| Formula | Symmetry | System | Theory | Remark | Result | observed |
|---|---|---|---|---|---|---|
| Cr2ZnTe4 | Fd-3m | neutral native Zn interstitial, 28-atom cell | r2SCAN meta-GGA | - | maximum atomic displacement in the host lattice 0.188 Å | - |
| ScMoB2 | Amm2 | neutral B vacancy (8-fold site), 28-atom cell, from the pure elements | r2SCAN+SOC | - | defect formation energy 2.7 eV | - |
| AgTeCl2F4 | I4/mmm | - | r2SCAN meta-GGA | doubtful | average nearest-neighbor distance for fluorine atoms 1.990 Å | - |
| AlAu | Pnma | (100)-oriented surface, 6.2 Å film | SevenNet-0 (machine-learned potential) | - | surface energy σ 0.7 J m⁻² | - |
| Al | - | slab model of the (001) surface, about 12 Å thick, with Ni for the outermost Al | GGA-PBEsol | - | average distance from each atom to its closest neighbor 2.533 Å; thickness between the outermost atoms 8.793 Å; first-neighbor distance from a substitutional site to the film's host atoms 2.379 Å | - |
| Pd2Pt5Y | Pbam | Pd-site Zn, 1 in 8 | MACE-MPA-0 (machine-learned potential) | - | ΔE_sub -0.7 eV | - |
| tetragonal YNbO4 | I41/a | - | HSE06 hybrid DFT | - | calculated VBM–CBM gap 5.6 eV | YNbO4 (C2/c): band gap 4.1 eV |
| CuBaAsS4 | I-4 | neutral As vacancy, 28-atom cell, from the pure elements | HSE06 hybrid DFT | doubtful: it includes the strain energy of another functional's geometry | defect formation energy 2.4 eV | - |
| ZnLi2Si | P63/mmc | (0001)-oriented surface, 12.2 Å film | r2SCAN+D3(BJ) | - | calculated VBM–CBM gap 0.0 eV | - |
| AuNb2 | P4/nmm | - | r2SCAN meta-GGA | - | cell parameter a 3.373 Å; c lattice constant 9.392 Å; density ρ 11.89 g/cc; average distance from each atom to its closest neighbor 2.834 Å; average distance between Nb and its 14 nearest neighbours 3.048 Å | - |
| Ga3In3P2As4 | C222 | - | MACE-MPA-0+D3(BJ) (machine-learned potential) | - | arithmetic mean of the Voigt and Reuss shear moduli 28.03 GPa; Young's modulus E in the Hill approximation 73.77 GPa; highest zone-center phonon frequency of the computed cell 329.9 cm-1; Poisson's ratio (Voigt–Reuss–Hill average) 0.316; Vickers hardness (empirical model) 4.232 GPa; isotropic aggregate V_P 4.521 km s⁻¹ | - |
| Cu2YSi2 | - | slab model of the (100) surface, about 8 Å thick, with Ni for the outermost Cu | HISS | - | work function 4.3 eV | - |
| InSnRbCl6 | P312 | (11-20)-oriented surface, 10.6 Å film | r2SCAN+D3(BJ)+SOC | doubtful: it includes the strain energy of another functional's geometry | surface energy σ 0.1 J m⁻² | - |
| YNi4Ga2Al | R-3m | (10-10) surface, 4.6 Å film | GGA-PBEsol | - | surface energy σ 1.6 J m⁻² | - |
| Al6Rh4CoPt | Amm2 | - | HISS | - | density of states N(E) averaged over approximately E_F ± 0.4 eV 0.208 states/eV per atom | - |
| CdHgMgO3 | Cc | - | MACE-MPA-0 (machine-learned potential) | - | arithmetic mean of the Voigt and Reuss shear moduli 24.63 GPa; Young's modulus E in the Hill approximation 68.08 GPa; highest zone-center phonon frequency of the computed cell 497.5 cm-1; energy relative to the composition-weighted average of Hg2MgO3 and Cd2MgO3 in their Cmc21 forms 1.728 meV/atom; Poisson's ratio (Voigt–Reuss–Hill average) 0.382; isotropic aggregate V_P 4.354 km s⁻¹ | - |